Computed values

r2SCAN gives a neutral vacant Pd site (site 4 of 6) in Pd₁₅AgSn₄ (P4/mmm) (simulation box of 40 atoms) a near-Fermi-level density of states (DOS, window half-width ≈ 0.4 eV) of 0.607 states/eV per atom.
HISS gives YPd4P2 (C2/m) a near-Fermi-level density of states (DOS, window half-width ≈ 0.4 eV) of 0.264 states/eV per atom.
WC predicts that Zr₃Au (P4/mmm) has a near-Fermi-level density of states (DOS, window half-width ≈ 0.4 eV) of 0.848 states/eV per atom.
PBEsol predicts that neutral Ir on the Ga site in SrRuIrGa₂ (I-4m2) (simulation box of 25 atoms) (remark: doubtful: the average over energy may be far from the value at the Fermi level itself, and can even change the other way) has a near-Fermi-level density of states (DOS, window half-width ≈ 0.4 eV) of 0.733 states/eV per atom.
r2SCAN predicts that neutral Ni on the As site in gersdorffite (NiAsS) (P2₁3) (simulation box of 24 atoms) has a near-Fermi-level density of states (DOS, window half-width ≈ 0.4 eV) of 0.421 states/eV per atom, a spin polarization P close to the Fermi level of -24.97 %, a total spin moment per cell of 5.904 Bohr magnetons and a highest spin moment of any atom of 1.118 Bohr magnetons.
MS2 gives a Pb atom occupying an Ag lattice site in Mg₁₃Ag₂ (P-1) (1-in-6 replacement) (remark: doubtful) a near-Fermi-level density of states (DOS, window half-width ≈ 0.4 eV) of 0.356 states/eV per atom.
LDA gives a neutral Co-on-Pd antisite in CoPdO3 (R-3) (40-atom cell) a near-Fermi-level density of states (DOS, window half-width ≈ 0.4 eV) of 0.715 states/eV per atom, a spin polarization P close to the Fermi level of -7.11 %, a total spin moment per cell of 2.531 Bohr magnetons and a highest spin moment of any atom of 2.160 Bohr magnetons.
PBEsol predicts that a neutral vacant Ba site in BaPd₂SnSb (P4/nmm) (simulation box of 30 atoms) has a near-Fermi-level density of states (DOS, window half-width ≈ 0.4 eV) of 0.545 states/eV per atom.